[r²SCAN ΔSCF on r²SCAN+rVV10 geometries] Si(100)-(2×1), with one F on each dimer atom, Cl atom (bonded to Ta; Cl-Ta 2.23 Å) of intact adsorbed TaCl5, coverage 0.85 per nm² (remark: not checked against measurements; less sure, as electrons probably drifted into a level that the hole pulls down): Cl 2p3/2 CLS relative to gas-phase TaCl5 (Cl bonded to Ta, averaged over 5 atoms) = -0.26 eV, screening contribution to the Cl 2p3/2 CLS with respect to Cl bonded to Ta in TaCl5(g), averaged over 5 such reference atoms = -1.29 eV
[PBEsol on HSE06 geometries] w-AlN, Zn_{Al}-Y_{Al}, charge 0, spin 1/2, about Cs symmetry, nucleus: Zn with 4 N at 1.97 to 2.07 Å, part of the defect, 2.07 Å from the atom with the most spin (remark: the isotropic part lacks core polarization): isotropic hyperfine coupling constant of ⁶⁷Zn = -14.8 MHz, ⁶⁷Zn dipolar hyperfine coupling T (A∥ = a_iso + 2T) = 3.84 MHz
[RPBE on r²SCAN geometries] Ti5Si3 (P63/mcm), Ir migration by the vacancy mechanism, on Ti's site, paired with a vacancy of Ti, rich limits set by the pure elements or spontaneous vacancies, ignoring other compounds (remark: the same calculation in r2SCAN missed its lab check; diffusion in real samples may be far faster): activation energy for diffusion including vacancy formation in the titanium-rich limit = 5.14 eV, activation energy for diffusion including vacancy formation in the silicon-rich limit = 3.94 eV
[r²SCAN+rVV10 on r²SCAN geometries] clean W(100), one impact of a neutral 15 eV He atom, incident along the normal, on a line that passes 1.16 Å from W at the top and 1.63 Å from W at the top, slab at 0 K (remark: not checked against measurements; one trajectory, not a mean; too near zero to tell its sign): permanent energy change of the relaxed substrate and any sputtered or scattered species at rest, referenced to the unbombarded substrate and free projectile = -0.10 eV
[PBEsol on r²SCAN+rVV10 geometries] unsupported (110) nanosheet comprising 6 cationic layers of t-HfO2 (P42/nmc), indexed on a 3.6 × 3.6 × 5.2 Å cell, with 1 NH3 taken up on each face per 26 Å² cell (remark: not checked against measurements; it may have no barrier to the lower form; the bare film was held to its symmetry; only metastable): ΔE_ads per NH3 vs. the bare slab (exothermic if negative) = -1.268 eV
[PBEsol on HSE06 geometries] HfO2/SiO2/strained-Si0.75Ge0.25(001) stack (Si in-plane lattice parameter), Si dangling bond (backed by one Ge, one O and one Si) with Al in place of the Si (charge 0; 0.7 Å into the Si0.75Ge0.25 from the Si0.75Ge0.25/SiO2 interface at the channel's upper face; nearest its centre are Al at 0.0 Å, O at 1.7 Å and Si at 2.4 Å) in a stack (remark: atoms' shifts narrowly missed their lab check; one small model of the interface; the alloy is an ordered stand-in): change in initial-state Ge 2p binding energy caused by the defect at one atom 3.4 Å from its centre = 0.02 eV, change in initial-state Ge 2p binding energy caused by the defect at one atom 3.5 Å from its centre = 0.02 eV, change in initial-state Si 2p binding energy caused by the defect at one atom 3.6 Å from its centre = 0.19 eV, change in initial-state Si 2p binding energy caused by the defect at one atom 3.8 Å from its centre = -0.05 eV, change in initial-state Si 2p binding energy caused by the defect at one atom 3.9 Å from its centre = -0.07 eV, change in initial-state O 1s binding energy caused by the defect at one atom 4.0 Å from its centre = 0.01 eV
[r²SCAN+rVV10] SiMe2(NMe2)2 adsorbed on hydroxylated wurtzite ZnO(0001), with 5.6 bridging OH per nm², coverage 0.92 per nm², intact (remark: not checked against measurements; the slab has an unscreened polarization field; a bond of the surface opens): ΔE_ads (negative means binding) = -1.45 eV
[r²SCAN] amorphous ternary oxide containing indium and gallium in a mole ratio of 1 to 5, 9 O atoms (those within 4 Å of the defect) at an O vacancy (charge +2; the missing O was bonded to 2 Ga; nearest metals Ga at 2.7 Å, Ga at 2.7 Å, Ga at 2.9 Å, Ga at 2.9 Å and Ga at 3.4 Å) (remark: not checked against measurements; a learned potential made the glass; includes a lasting rearrangement of the glass; without the cell's charged background, about 0.2 eV higher per unit of positive charge): mean initial-state ΔEB(O 1s) relative to the same atoms with no defect = -0.39 eV